Calculated properties

| formula | symmetry | system | functional | calculated minimum direct band gap [eV] |
|---|---|---|---|---|
| 1T-SnSSe | - | 2D sheet, 3 layers | r2SCAN | 1.304 |
| K$_4$ZnP$_2$ (11$\bar{2}$0) surface | R$\bar{3}$m, rhombohedral | 13.9 Å film | r2SCAN | 0.805 |